Simulation summary

With HSE06 on r²SCAN geometries, we obtain for a Zn atom (bonded to 4 O; 3.51 Å from the defect) at interstitial H (charge -1; as H on metal; nearest metals Ga at 1.6 Å, Ga at 3.3 Å, Zn at 3.5 Å, Zn at 3.5 Å and Ga at 3.6 Å) in low-density amorphous InGaZnO₄ (4.75 g/cm³) (remark: such values missed their lab check; a learned potential made the glass; usually not the lowest form at this charge; includes a lasting rearrangement of the glass) a ⁶⁷Zn quadrupolar coupling constant C_Q of 18.3 MHz.